DFT-PBEsol gives rhombohedral Cd2Zn3S3Te2 in R3m, No. 160 a lattice constant a of 4.098 Å, a lattice constant c of 51.09 Å, a density of 5.179 g/cm³, a mean distance to the nearest neighbour of 2.436 Å and a shortest distance between two atoms of 2.309 Å.
DFT-PBE predicts that a free-standing 2D crystal of In3GaTe2SeS has an ionization energy of 5.7 eV.
DFT-PBE gives orthorhombic HfTa2C3 in Immm, No. 71 a density of 13.75 g/cm³, a mean distance to the nearest neighbour of 2.253 Å, a lattice constant a of 3.200 Å, a lattice constant b of 4.530 Å, a lattice constant c of 9.604 Å and a mean distance from Ta to its 6 nearest neighbours of 2.256 Å.
DFT-PBEsol gives SiAl7 in P4/mmm a lattice constant a of 5.673 Å and a lattice constant c of 3.947 Å.
MACE-MPA-0 (machine-learned potential) predicts that tetragonal HfZrZn in I4mm, No. 107 has a shear modulus (Hill average) of 41.00 GPa, a Young's modulus (Hill average) of 109.7 GPa, an elastic constant C11 of 161.1 GPa, an elastic constant C12 of 70.10 GPa, an elastic constant C13 of 106.2 GPa and an elastic constant C33 of 123.2 GPa.
DFT-r2SCAN gives Al3InSb4 in P-43m a lattice constant a of 6.272 Å, a density of 4.595 g/cm³, a mean distance to the nearest neighbour of 2.702 Å and a mean distance from Al to its 4 nearest neighbours of 2.688 Å.
DFT-PBE gives the (100) surface of MnP-type IrSi in Pnma (13.9 Å film) a surface energy of 2.5 J/m2.
DFT-PBEsol gives a neutral Hf vacancy in rutile HfO2 in P42/mnm (24-atom cell, O-rich) (remark: doubtful) a formation energy of 6.8 eV.
WC predicts that a neutral nitrogen self-interstitial in rocksalt GaN in Fm-3m, No. 225 (32 atoms per supercell) (remark: doubtful: the moment doesn't fit the electron count, so bands are partly filled on this k-mesh) has a computed gap between filled and empty levels of 0.000 eV.
DFT-PBEsol gives orthorhombic Na2CdSiO4 in Pmm2, No. 25 (remark: doubtful) a hole mass (harmonic mean over directions) of 1.155 m_e.
PBE+D3 gives epsilon-Ag3Sn a density of states within about 0.2 eV of the Fermi level of 0.260 states/eV per atom.
DFT-r2SCAN predicts that tetragonal Mg2SnZnO4 in P4/mmm, No. 123 has a volume of 12 Å³/atom.